the reaction HCOOH* → HCO* + OH* on Rh(211) precovered with 1.7 hfac per nm², 1.78 nm² cell, hfac: hexafluoroacetylacetonate | rev-vdW-DF2 (remark: this method missed its lab check on clean surfaces' barriers; the layer has a lower arrangement that the search missed; the search may have missed a lower arrangement of the layer) | activation energy (E$_{a}$) relative to the adsorbed reactant state 0.79 eV | activation barrier for the back reaction starting from separately adsorbed products 1.27 eV
MoOCl$_{3}$* → MoCl$_{3}$* + O* on Mo(110) already carrying 23.2 × 10¹⁴ B adatoms/cm², surface cell area 1.12 nm² | optB88-vdW//rev-vdW-DF2 (remark: the same calculation in rev-vdW-DF2 missed its lab check on clean surfaces' barriers; the barrier may be too high, as the path starts above the reactants' lowest state) | activation energy (E$_{a}$) relative to the adsorbed reactant state 1.03 eV | transition-state energy relative to the gas-phase reactant -2.16 eV | transition-state energy relative to that on the clean surface, both referenced to the gas phase 2.59 eV
CH$_{3}$CH$_{2}$OH* → CH$_{3}$CH$_{2}$O* + H* on Ir(111) already carrying 2.9 × 10¹⁴ PF$_{3}$/cm², surface cell area 1.03 nm² | optB88-vdW//rev-vdW-DF2 (remark: the same calculation in rev-vdW-DF2 missed its lab check on clean surfaces' barriers) | activation energy (E$_{a}$) relative to the adsorbed reactant state 0.73 eV | activation barrier for the back reaction starting from separately adsorbed products 0.55 eV | transition-state energy relative to that on the clean surface, both referenced to the gas phase -0.13 eV
reaction Ni(tmeda)Cl2* → Ni(tmeda)Cl* + Cl* on Al/Ni-terminated NiAl(110) precovered with 3.0 CH3CH(CH2)CH3 per nm², 1.64 nm² cell, tmeda: tetramethylethylenediamine | RPBE//rev-vdW-DF2 (remark: the barrier may be far too high, as the path may not begin at the reactant's lowest pose; may be bound too weakly, as this method favours another spin; the reactant is unbound in this method, so this means little) | activation energy (E$_{a}$) relative to the adsorbed reactant state 1.70 eV
bond scission in RuCl2(CO)3* to give RuCl2(CO)2* and CO* on Al-terminated RuAl(100) with a pre-existing Cl adlayer of 3.7 atoms per nm², cell cross-section 1.07 nm^2 | r²SCAN+rVV10//rev-vdW-DF2 (remark: the same calculation in rev-vdW-DF2 missed its lab check on clean surfaces' barriers; the search may have missed a lower arrangement of the layer) | activation energy (E$_{a}$) relative to the adsorbed reactant state 0.97 eV | transition-state energy relative to the gas-phase reactant -3.37 eV | transition-state energy relative to that on the clean surface, both referenced to the gas phase 0.54 eV
the reaction CH3CH(CH3)OH* → CH3C(CH3)OH* + H* on Ru(0001) precovered with 3.1 Me-amd per nm², 1.59 nm² cell, Me-amd: N,N'-dimethylacetamidinate | RPBE//rev-vdW-DF2 (remark: the barrier may be too high, as the path starts above the reactants' lowest state; the reactant is unbound in this method, so this means little) | activation energy (E$_{a}$) relative to the adsorbed reactant state 3.45 eV